DFT results

[r2SCAN] cubic Ru in Fm-3m, no. 225, under [210] uniaxial tensile stress (remark: past the first instability in r2SCAN): d(Ru–Ru) (most elongated Ru–Ru bond, tensile strain ε = 7.5%) = 2.839 Å, d(Ru–Ru) (most elongated Ru–Ru bond, tensile strain ε = 10%) = 2.897 Å, d(Ru–Ru) (most elongated Ru–Ru bond, tensile strain ε = 12.5%) = 2.956 Å, d(Ru–Ru) (most elongated Ru–Ru bond, tensile strain ε = 15%) = 3.018 Å, d(Ru–Ru) (most elongated Ru–Ru bond, tensile strain ε = 16.1%) = 3.047 Å, d(Ru–Ru) (most elongated Ru–Ru bond, tensile strain ε = 17.5%) = 3.083 Å